First-principles data

With PBE, we obtain for Va_Si^{0} (4-fold site) in FeNiSi4 [R-3m] (24-atom supercell, elemental reference states) a formation enthalpy of 2.1 eV.

With PBEsol, we obtain for a neutral O vacancy (next to 5 Mg and 1 Zn) in Mg3Zn2O5 [C2/m] (30-atom cell, from the pure elements) a formation enthalpy of 6.0 eV.

Calculations on Va_Cu^{0} (site 1 of 2) in PdCu3 [P4/mmm] ((001) biaxial strain ε = -2%, 32-atom cell, Pd-rich limit) with PBEsol yield a formation enthalpy of 1.3 eV.

Calculations on Va_Te^{0} in ordered CdTe0.5Se0.5 [P-4m2] (32-atom supercell, elemental reference states) with PET-OMAD-S+D3(BJ) (machine-learned potential) yield a formation enthalpy of 2.3 eV.

With MACE-MPA-0+D3(BJ) (machine-learned potential), we obtain for Va_O^{0} (site 8 of 8) in ordered Mg0.5Cd0.25Zn0.25O [P1] (32-atom supercell, elemental reference states) a formation enthalpy of 5.3 eV.

Calculations on a neutral W vacancy in TaW2MoS8 [P-6m2] (36-atom cell, from the pure elements) with PBE+D3(BJ) yield a formation enthalpy of 6.5 eV.

Calculations on Va_Ge^{0} (site 3 of 3) in ordered Sn0.5Ge1.5SiN4 [Pm] (28-atom supercell, elemental reference states) with PBE yield a formation enthalpy of 8.3 eV.

With PET-OMat-S (machine-learned potential), we obtain for Ga_Pt^{0} in FeSi-type PtGa (Ga-rich environment, 32 atoms per supercell) a formation enthalpy of 0.4 eV.

With r²SCAN, we obtain for a neutral B vacancy in GaBP2 [R3m] (28-atom cell, from the pure elements) a formation enthalpy of 1.6 eV.

With MACE-MPA-0 (machine-learned potential), we obtain for Va_Si^{0} (3-fold site) in SiC (silicon carbide) [C2/m] (Si-rich environment, 48 atoms per supercell) a formation enthalpy of 1.5 eV.

With PBEsol, we obtain for W_i^{0} in NbWSSe3 [P3m1] (24-atom supercell, elemental reference states) (remark: doubtful: it includes the strain energy of another functional's geometry) a formation enthalpy of 1.9 eV.

Calculations on Va_Mo^{0} in NbMoS2Se2 [P-6m2] (24-atom supercell, elemental reference states) with r2SCAN+D3(BJ) yield a formation enthalpy of 5.5 eV.

With PBE, we obtain for P_Hg^{0} in K4HgP2 [R-3m] (28-atom supercell, elemental reference states) a formation enthalpy of 0.5 eV.

With MACE-MPA-0+D3(BJ) (machine-learned potential), we obtain for H_i^{0} in ordered GaTe0.25Se0.25S0.5 [P3m1] (32-atom supercell, elemental reference states) a formation enthalpy of 0.8 eV.

With PBE, we obtain for a neutral Ge interstitial in Si4GeC3 [P-43m] (32-atom cell, from the pure elements) (remark: doubtful: it includes the strain energy of another functional's geometry) a formation enthalpy of 3.8 eV.

Calculations on Va_Zr^{0} in ZrW2 [Fd-3m] (W-rich environment, 24 atoms per supercell) with BLYP (remark: doubtful: it includes the strain energy of another functional's geometry) yield a formation enthalpy of 4.5 eV.

Calculations on S_i^{0} in SrS2 (strontium disulfide) [I4/mcm] (S-rich environment, 24 atoms per supercell) with LDA (remark: doubtful: it includes the strain energy of another functional's geometry) yield a formation enthalpy of 0.9 eV.

With PBE+D3(BJ), we obtain for a neutral Al vacancy (4-fold site) in LuAlO3 [Cm] (30-atom cell, from the pure elements) (remark: doubtful: it includes the strain energy of another functional's geometry) a formation enthalpy of 12.1 eV.

Calculations on a neutral C vacancy (site 6 of 6) in TaSiC2 [P3m1] (36-atom cell, from the pure elements) with PBE yield a formation enthalpy of 1.1 eV.

Calculations on Va_Cr^{0} in CrN (chromium nitride) [I4/mmm] (Cr-rich environment, 32 atoms per supercell) with LAK (remark: doubtful: it includes the strain energy of another functional's geometry) yield a formation enthalpy of 3.9 eV.

Calculations on Ga_Au^{0} in AuGaAl [I-4m2] (24-atom supercell at +4.5% equibiaxial strain parallel to (001), pure elements as reservoirs) with PET-OMAD-S (machine-learned potential) yield a formation enthalpy of 1.1 eV.

Calculations on a neutral B interstitial in LaB6 [Pm-3m] (28-atom cell, La-rich) with r2SCAN+rVV10 (remark: doubtful: it includes the strain energy of another functional's geometry) yield a formation enthalpy of 5.1 eV.

Calculations on H_i^{0} in AlN (aluminum nitride) (Al-rich environment, 36 atoms per supercell) with revPBE (remark: doubtful: it includes the strain energy of another functional's geometry) yield a formation enthalpy of 3.0 eV.

Calculations on Si_Cr^{0} in Cr3Si (trichromium silicide) [Pm-3n] (Si-rich environment, 32 atoms per supercell) with TPSS (remark: doubtful: it includes the strain energy of another functional's geometry) yield a formation enthalpy of 0.3 eV.